Calculated properties

Calculations on a H_i center in Li2HgSiO4 in Pmn21, No. 31 with the study of a defect in HSE06 (with r2SCAN's lattice and size correction) yield a HSE06 defect formation energy of interstitial hydrogen in the +1 charge state (Fermi level at the VBM, H2 gas reservoir) of -1.60 eV.
With the study of a defect in HSE06 (with r2SCAN+rVV10's lattice and size correction), we obtain for a H_i center in Na4MgGa2SnO8 in P2/m, No. 10 a HSE06 defect formation energy of interstitial hydrogen in the +1 charge state (Fermi level at the VBM, H2 gas reservoir) of -1.58 eV.